Calculated properties

Task: estimate the transition-state theory on rev-vdW-DF2//r2SCAN+rVV10 result for the reaction [C12H28NSi]* + HfCl4 → Cl* + [C12H28NSi]HfCl3* at a full inhibitor layer of (dimethylamino)dimethyl(octyl)silane (bound by SiMe2(nOct)(NMe2) → SiC12H28N* + ½ H2; 1.9 per nm²), less one molecule per cell, on Ru(0001) (clean surface) (supercell area 1.57 nm², p_gas = 10 Pa) (remark: not checked against measurements; from a constrained structure, not a true saddle; the reference layer relaxed to a lower form; with estimated vibrations).
Answer: log10(k/s⁻¹) from the adsorbed state at 250 °C 4.8

Q: What does ωB97M-V//r2SCAN+rVV10 give for the reaction O-[C3H9Si]* + InCp → O-In* + [C3H9Si]C5H5 (InCp = (cyclopentadienyl)indium) at a full inhibitor layer of (dimethylamino)trimethylsilane (bound by SiMe3(NMe2) + H* → SiC3H9* + C2H7N; 2.5 per nm²), less one molecule per cell, on amorphous HfO2 with 6.7 OH per nm² (1.19 nm² cell) (remark: not checked against measurements; one patch of a glass that a learned potential made)?
A: The transition-state energy relative to the separated reactants is 1.96 eV, the surface reaction barrier starting from the adsorbed state is 2.81 eV, the adsorbed-product state energy with respect to the isolated reactants is 0.96 eV and the energy of the separated products relative to the separated reactants is 1.60 eV.

Task: estimate the HSE06-D3(BJ)//r2SCAN+rVV10 result for the reaction O-H* + ZnEt2 → O-ZnEt* + C2H6 (ZnEt2 = diethylzinc) at a full inhibitor layer of aniline (bound by aniline + OH* → C6H6N* + H2O; 4.5 per nm²), less one molecule per cell, on amorphous Al2O3 with 7.2 OH per nm² (1.11 nm² cell) (remark: not checked against measurements; one patch of a glass that a learned potential made; the slab has a lower form).
Answer: transition-state energy relative to the separated reactants 0.27 eV, ΔETS = ETS(with inhibitor) − ETS(without inhibitor), best site on each surface 0.91 eV, adsorbed-product state energy with respect to the isolated reactants -1.30 eV and energy of the separated products relative to the separated reactants -1.54 eV

Q: What does r2SCAN+rVV10 give for H2 adsorbed on Si(100)-(2×1), with one H on each dimer atom, carrying the product of Si-H* + Mo(NMe2)4 → Si-Mo(NMe2)3* + HNMe2 (1.18 nm² supercell) (remark: the precursor's own reaction is doubtful)?
A: The nearest-neighbor distance from the molecule's H to surface Mo is 1.87 Å and the greatest lengthening of any hydrogen–hydrogen bond in the molecule upon adsorption is 14 %.